Calculated properties

compound	space group	case	functional	remark	result
Co	P63/mmc	interstitial P, ferromagnetic, under 1 bar of P2, if no compound forms	r²SCAN on rescaled RPBE geometries	not checked against measurements; this functional tends to overestimate metals' moments	log10 of the solubility in P atoms per host atom (100 °C) -22.0; log10 of the solubility in P atoms per host atom (400 °C) -14.0; log10 of the solubility in P atoms per host atom (800 °C) -10.3
trigonal Ni$_{2}$Al$_{3}$	P-3m1	P interstitial defect, P pushes one Al aside and takes its lattice position, P2 atmosphere at 1 bar, barring compound formation	r²SCAN+rVV10 on rescaled r²SCAN geometries	not checked against measurements	log10 of the solubility in P atoms per host atom (400 °C) -2.4; log10 of the solubility in P atoms per host atom (800 °C) -3.1
hexagonal niobium disilicide	P6$_{2}$22	P interstitial defect, in equilibrium with PH$_{3}$ and H$_{2}$ at 1 bar each, compound phases excluded	r²SCAN	not checked against measurements	log10 of the solubility in P atoms per host atom (100 °C) -39.5; log10 of the solubility in P atoms per host atom (400 °C) -21.8; log10 of the solubility in P atoms per host atom (800 °C) -13.5
Mo3Al	Pm-3n	interstitial P, under 1 bar of P2, if no compound forms	PBEsol on rescaled r²SCAN geometries	not checked against measurements	log10 of the solubility in P atoms per host atom (100 °C) -46.2; log10 of the solubility in P atoms per host atom (400 °C) -27.6; log10 of the solubility in P atoms per host atom (800 °C) -18.9